Simulation summary

formula	space group	theory	remark	formation energy referenced to the Pnnm phases of AgCNS and AuCNS [meV atom⁻¹]
Au3AgC4N4S4	Pm	HSE06	doubtful: it includes the strain energy of another functional's geometry	6.172